{"formula": "SrB4O6F2", "sg": "P-1", "case": "hole-type charge carriers", "xc": "r2SCAN + spin-orbit coupling", "remark": "The holes are so heavy that they may hop rather than move in bands, which the calculation assumes", "Seebeck coefficient α for a doping density of 1e+18/cm³ at 300 K [μV K⁻¹]": 813, "Seebeck coefficient α for a doping density of 1e+19/cm³ at 300 K [μV K⁻¹]": 614, "Seebeck coefficient α for a doping density of 1e+20/cm³ at 300 K [μV K⁻¹]": 416, "Seebeck coefficient α for a doping density of 1e+21/cm³ at 300 K [μV K⁻¹]": 216}
{"formula": "ScIr3Si7", "sg": "R-3c", "case": "n-type conduction", "xc": "HSE06 + spin-orbit coupling", "Seebeck coefficient α for a doping density of 1e+18/cm³ at 300 K [μV K⁻¹]": -43, "Seebeck coefficient α for a doping density of 1e+19/cm³ at 300 K [μV K⁻¹]": -64, "Seebeck coefficient α for a doping density of 1e+20/cm³ at 300 K [μV K⁻¹]": -107, "Seebeck coefficient α for a doping density of 1e+21/cm³ at 300 K [μV K⁻¹]": -46}
{"formula": "Sr5Nb4O15", "sg": "P-3m1", "case": "n-type conduction", "xc": "r2SCAN + spin-orbit coupling", "Seebeck coefficient α for a doping density of 1e+18/cm³ at 300 K [μV K⁻¹]": -555, "Seebeck coefficient α for a doping density of 1e+19/cm³ at 300 K [μV K⁻¹]": -361, "Seebeck coefficient α for a doping density of 1e+20/cm³ at 300 K [μV K⁻¹]": -199, "Seebeck coefficient α for a doping density of 1e+21/cm³ at 300 K [μV K⁻¹]": -117}
{"formula": "LaScTeO6", "sg": "P-31c", "case": "electrons", "xc": "r2SCAN + spin-orbit coupling", "Seebeck coefficient α for a doping density of 1e+18/cm³ at 300 K [μV K⁻¹]": -516, "Seebeck coefficient α for a doping density of 1e+19/cm³ at 300 K [μV K⁻¹]": -323, "Seebeck coefficient α for a doping density of 1e+20/cm³ at 300 K [μV K⁻¹]": -167, "Seebeck coefficient α for a doping density of 1e+21/cm³ at 300 K [μV K⁻¹]": -105}
{"formula": "chalcopyrite copper gallium disulfide", "case": "hole-type charge carriers", "xc": "HSE06 + spin-orbit coupling", "Seebeck coefficient α for a doping density of 1e+18/cm³ at 300 K [μV K⁻¹]": 514, "Seebeck coefficient α for a doping density of 1e+19/cm³ at 300 K [μV K⁻¹]": 324, "Seebeck coefficient α for a doping density of 1e+20/cm³ at 300 K [μV K⁻¹]": 173, "Seebeck coefficient α for a doping density of 1e+21/cm³ at 300 K [μV K⁻¹]": 71}
{"formula": "silver indium diselenide (AgInSe2)", "sg": "R-3m", "case": "n-type conduction", "xc": "HSE06 + spin-orbit coupling", "Seebeck coefficient α for a doping density of 1e+18/cm³ at 300 K [μV K⁻¹]": -26, "Seebeck coefficient α for a doping density of 1e+19/cm³ at 300 K [μV K⁻¹]": -213, "Seebeck coefficient α for a doping density of 1e+20/cm³ at 300 K [μV K⁻¹]": -108}
{"formula": "Ge5Te4Se", "sg": "I4/mmm", "case": "hole-type charge carriers", "xc": "HSE06 + spin-orbit coupling", "Seebeck coefficient α for a doping density of 1e+18/cm³ at 300 K [μV K⁻¹]": 262, "Seebeck coefficient α for a doping density of 1e+19/cm³ at 300 K [μV K⁻¹]": 132, "Seebeck coefficient α for a doping density of 1e+20/cm³ at 300 K [μV K⁻¹]": 101, "Seebeck coefficient α for a doping density of 1e+21/cm³ at 300 K [μV K⁻¹]": 33}
{"formula": "neodymium scandate (NdScO3)", "sg": "Pnma", "case": "hole-type charge carriers", "xc": "HSE06", "Seebeck coefficient α for a doping density of 1e+18/cm³ at 300 K [μV K⁻¹]": 676, "Seebeck coefficient α for a doping density of 1e+19/cm³ at 300 K [μV K⁻¹]": 478, "Seebeck coefficient α for a doping density of 1e+20/cm³ at 300 K [μV K⁻¹]": 291, "Seebeck coefficient α for a doping density of 1e+21/cm³ at 300 K [μV K⁻¹]": 136}